DFT results

At the HSE06 (relaxed in HSE06) level, F on O's site in amorphous InGaZnO4 of low density (4.75 g/cm³) (at an O site originally bonded to Ga at 1.84 Å, Ga at 2.02 Å, In at 2.25 Å, Zn at 2.35 Å) (remark: a learned potential made the glass; not checked against measurements; one site in one model) shows a Fermi level, counted upwards from the conduction band minimum, at which the ion takes two electrons and parts into a neutral O vacancy and a distant ion (charge +1) of 0.43 eV.